First-principles data

Compound  System  Method  Remark  Result
F on O's site in amorphous In-Ga-Zn oxide (In:Ga:Zn = 5:1:6)  at an O site originally bonded to Zn at 2.02 Å, In at 2.14 Å, Zn at 2.24 Å, In at 2.36 Å, Fermi level at the conduction band minimum, against ½F2 and ½O2  DD-PBE0  a learned potential made the glass; not checked against measurements; one site in one model  E^f (q = +1) -1.27 eV
dissociation of adsorbed RuO$_3$ into adsorbed RuO$_2$ and O on I-precovered Ru(0001) (5.9 I atoms per nm²)  in-plane cell area 1.02 nm²  r2SCAN+rVV10//rev-vdW-DF2  the same calculation in rev-vdW-DF2 missed its lab check on clean surfaces' barriers; the saddle has no imaginary mode on a rigid slab  activation energy from the adsorbed reactant 0.00 eV; reverse activation barrier from the separately adsorbed products 1.38 eV; change in transition-state energy from the clean surface, with both energies relative to the gas 2.00 eV
amorphous phase of InGaZnO$_4$  reaction In-O + H2O → In-OH + H-O of one molecule with one In-O bond, at one 2.13 Å bond picked for a low transition state, with the attacked In bonded to 5 O, and the leaving O to 1 Ga and 2 In at angles of 94° and 120° to the bond, at the transition state  r2SCAN+rVV10  a learned potential made the glass; the attacked bond doesn't fully break  Bader charge on In at the site of attack 1.93 e; Bader charge on the leaving O atom -1.32 e; Bader charge on the O atom of the molecule -1.32 e; Bader charge q(H) of the transferred atom 0.63 e
an adatom of H on free-standing monolayer SnS (puckered)  -  rev-vdW-DF2  not checked against measurements  ΔH$_f$(q = 0) vs H$_2$ gas 1.28 eV
Cu2 adsorbed on single-layer 1T-PtSe$_2$  energetically best mounded or standing shape  r2SCAN+rVV10  -  shortest intracluster Cu–Cu distance 2.22 Å; shortest distance to a surface Se atom 2.49 Å; Σq_Bader over the cluster atoms 0.20 e; m$_s$ of the cluster (Hirshfeld, net) 0.0 μ_B; adhesion energy from a single-point free-cluster reference at the supported geometry (positive if bound) 1.70 eV
extra S atom on the Se side of free-standing Janus monolayer MoSSe in the 2H phase  -  HSE06 hybrid DFT  not checked against measurements  E$_{form}$ of the neutral defect relative to bulk α-S 1.39 eV
c-Si  $\mathrm{Ca_{i}}$, charge +1, spin 1/2, about C3v symmetry, nucleus: Si with 4 Si at 2.36 Å, 7.07 Å from the atom with the most spin, mean of 3 alike  HSE06 hybrid DFT  probably depends on the cell's size; the isotropic part lacks core polarization  weakest principal silicon-29 hyperfine coupling -15.0 MHz; ²⁹Si principal hyperfine coupling constant (intermediate in magnitude) -15.0 MHz; largest-magnitude principal value of the ²⁹Si hyperfine tensor -15.4 MHz
monoclinic Ga$_2$O$_3$  $\mathrm{Cu_{Ga}}$, lowest formation energy configuration for each q  HSE06 hybrid DFT  the supercell may bias an open shell's anisotropy; not checked against measurements  ΔE$_f$ (q = 0) at a hydrostatic volume change ΔV/V$_0$ = -1.5% -18 meV; ΔE$_f$ (q = 0) at a hydrostatic volume change ΔV/V$_0$ = +1.5% 16 meV; formation energy at -2% (001) biaxial strain relative to the unstrained crystal, q = 0 -47 meV; formation energy at +2% (001) biaxial strain relative to the unstrained crystal, q = 0 30 meV; ΔE$_f$ (q = 0) at -1% strain under uniaxial stress along [100] -6 meV; ΔE$_f$ (q = 0) at +1% strain under uniaxial stress along [100] 6 meV
gaseous FeH(CO)2  name: dicarbonylhydridoiron  CCSD(T)//ωB97X-D3(BJ)  not checked against measurements; a ground state's spin is unsure  vertical ionisation energy (VIE) 7.81 eV; vertical electron affinity EA_v 1.20 eV; EA_ad 1.87 eV
LaF3(0001)  reaction La(NMe2)* + 2 F* → La vacancy + LaF2(NMe2)(g) at a top La atom (originally bonded to 9 F), 1.33 nm² cell  HSE06-D3(BJ)//r2SCAN+rVV10  not checked against measurements  E$_{des}$ of the etch product 5.63 eV
bare anatase-phase TiO$_2$ (101) substrate  surface O atom (bonded to Ti, and to Mo of the adsorbate; 0.3 Å above the adsorbate-free surface's top heavy atom) beside reacted MoF6 (split into F5Mo (on O and Ti) and F (on Ti)), θ = 0.86 nm⁻²  r2SCAN ΔSCF on r2SCAN+rVV10 geometries  its lab check passed, but had no case like this; other products may be lower  initial-state term of ΔE$_B$(O 1s) relative to the substrate line 1.38 eV
dried amorphous SiO2, with strained, exposed Si and 1.4 free OH per nm²  surface Si atom (bonded to 4 O, and to O of the adsorbate; 1.0 Å below the adsorbate-free surface's top heavy atom) beside intact adsorbed H2O, coverage 0.69 per nm²  PBEsol ΔSCF on r2SCAN+rVV10 geometries  its lab check passed, but had no case like this; one small patch, and a learned potential made the glass; the surface is metastable, as it has a lower form; at best metastable, as a reacted form is lower  Si 2p3/2 BE (vs. E$_{vac}$ of the adsorbate-free surface, one-point calibration to experiment) 109.22 eV; ΔE$_B$(Si 2p3/2) relative to the substrate line 0.65 eV
a free-standing (001) film of 6 cation layers cut from monoclinic (P21/c) HfO2  2×1 cell, bare, doped with 2 Al for Hf and 1 O vacancy per 53 Å² cell, dopants in the outermost cation layer  PBEsol on r2SCAN+rVV10 geometries  the same calculation in r2SCAN+rVV10 missed its lab check  dopant site energy relative to the mid-film position (negative = more stable) -1.161 eV per Al
non-crystalline HfO$_2$ carrying 6.7 OH per nm² of surface  surface Hf atom (bonded to 6 O, and to N of the adsorbate; 3.8 Å below the adsorbate-free surface's top heavy atom) beside intact adsorbed benzotriazole, θ = 0.84 nm⁻²  r2SCAN on r2SCAN+rVV10 geometries  one small patch, and a learned potential made the glass  Hf Bader charge (ground state) 2.60 e; final-state Bader charge of Hf, including the core-hole charge 2.76 e
ferromagnetic Ni(111) with one Ni atom at a depth of 2.0 Å replaced by Si  -  BEEF-vdW on rescaled rev-vdW-DF2 geometries  the same calculation in rev-vdW-DF2 missed its lab check on pure metals  energy to replace one nickel atom with silicon, using solid silicon and ferromagnetic solid nickel as reservoirs -1.52 eV; energy of the impurity at this site relative to the same kind of site 4.0 Å deep (negative means more stable here) -0.05 eV
gas-phase dissociative ionization e⁻ + SnH(vinyl) → Sn(vinyl) + H⁺ + 2 e⁻  -  B2GP-PLYP-D3(BJ)//ωB97X-D3(BJ)  not checked against measurements  thermochemical threshold at 0 K 16.10 eV